First-principles data

With r2SCAN+rVV10, we obtain for Fm-3m K2Se(110) on P-43m Cu3TaS4(110) an interface separation energy of 1.16 J m-2, a shortest interatomic distance across the interface of 2.29 Å and an interface dipole (ID) of -1.04 eV.
Calculations on Sr$_3$Sc$_2$O$_6$ in I4/mmm, tetragonal with r2SCAN yield a crystal density of 4.51 g/cm³, an energy relative to competing phases of 35 meV per atom and a cohesive energy of 6.14 eV per atom.